monoclinic Hf3Sc2BN4 (C2/m) was studied in r2SCAN, where its volume equals 12 Å³ per atom.
Within r2SCAN, tetragonal NeW54 (P-4m2) (ISPIN = 1) is found to have a volume of 16 Å³ per atom.
Within r2SCAN, orthorhombic SrB4O7(010) (Pmn21) is found to have a surface energy of 0.9 J/m².
Within r2SCAN, Ba24Pt3ZrTi20O72 (P3m1) is found to have a density of 6.27 g/cm³, an energy above competing phases of 6 meV/atom and a cohesive energy of 6.29 eV/atom.
Within r2SCAN, monoclinic TaMg15Si16O48 (Cm) is found to have a density of 4.43 g/cm³ and a cohesive energy of 5.79 eV/atom.
triclinic Ir2Sr13(111) (P-1) was studied in r2SCAN, where its surface energy equals 0.3 J/m².
orthorhombic TlMn8Sr8Na7H48(1-10) (Imm2) was studied in r2SCAN, where its surface energy equals 0.4 J/m².
Within r²SCAN+rVV10, monoclinic TiHf2Se4 (C2/m) is found to have a formation energy of -1.4 eV per atom.
Within the study of adsorption in HSE06 (starting from r²SCAN's structures), rhombohedral Zr3C2(0001) (R-3m) is found to have an adsorption energy of H by HSE06 of -1.33 eV, an adsorption energy of Cl by HSE06 of -3.00 eV and an adsorption energy of H less that of Cl by HSE06 of 1.67 eV.
triclinic AgLu8Ge3O20 (P1) was studied in r2SCAN, where its volume equals 13 Å³ per atom.
Within r²SCAN+rVV10, Bi24NbSb7S48 (P1) (no spin) is found to have a density of 6.10 g/cm³, a cohesive energy of 3.33 eV/atom and a states at Fermi level of 0.114 per eV per atom.
Within LDA, monoclinic Cu3PdLa4(102) (Pm) is found to have a surface energy of 1.1 J/m².
rhombohedral SnMg15B144N16 (R3m) (gap: HSE06, wavelength: 589, thickness: 500) was studied in r²SCAN with independent particles and HSE06's gap, at long wavelengths, where its long-wave refractive index by independent particles equals 2.69 and its long-wave birefringence by independent particles equals 0.065.
Ag8PbCd3Zn12Ga8S32 (P1) was studied in r²SCANh, where its calculated band gap equals 2.3 eV.
Within r2SCAN, tetragonal BeCdSi2N4 (I-4) is found to have a bulk modulus of 203 GPa.
Within r2SCAN, rhombohedral NbSr3NaO6 (R-3c) is found to have a formation energy of -3.0 eV per atom.